compound	case	functional	vertical ionization potential [eV]	adiabatic ionisation energy [eV]
gaseous HCN	name: hydrogen cyanide	CCSD(T)//ωB97X-D3(BJ)	13.85	13.54